{"formula": "(10-11) rhombohedral Ga2InLa4 surface", "sg": "R-3m", "case": "4.5 Å film", "xc": "mBEEF", "remark": "doubtful: it includes the strain energy of another functional's geometry", "surface formation energy [J/m2]": 0.8}
{"formula": "full-Heusler Co2MnGe", "observed": "ordered moment 3.6 μB (L21, for Mn)", "xc": "LDA (VWN)", "electronic density of states near the Fermi level (within about 0.4 eV) [states/eV per atom]": 0.484, "spin polarization near EF [%]": 41.68, "max. atomic spin moment ms [μB]": 2.916}
{"formula": "tetragonal Ta5HfC6", "sg": "P4/mmm", "case": "V(C)[0] defect (site 2 of 4), 48-atom cell, from the pure elements", "xc": "HSE06", "remark": "doubtful: it includes the strain energy of another functional's geometry", "formation energy [eV]": 0.9}
{"formula": "Sn3GaSc2", "case": "(001) film, about 8 Å thick (on the ordered crystal's own axes), with Al for the outermost Sn", "xc": "HSE06", "workfunction [eV]": 3.6}
{"formula": "orthorhombic AlTi3O", "sg": "Cmcm", "xc": "PBEsol", "electronic density of states near the Fermi level (within about 0.4 eV) [states/eV per atom]": 0.626}
{"formula": "rhombohedral GaRu4Zr3", "sg": "R-3m", "case": "Ga(Ru)[0] defect (14-fold site), 32-atom cell", "xc": "HSE06", "electronic density of states near the Fermi level (within about 0.4 eV) [states/eV per atom]": 0.282}
{"formula": "NbCrTe5", "sg": "P21/m", "case": "(010) surface, 7.6 Å film", "xc": "HSE06", "magnetic moment [μB/atom]": 0.4}
{"formula": "(11-20) trigonal Mo3W2Nb4 surface", "sg": "P-3m1", "case": "6.8 Å film", "xc": "HISS", "theoretical VBM–CBM gap [eV]": 0.0}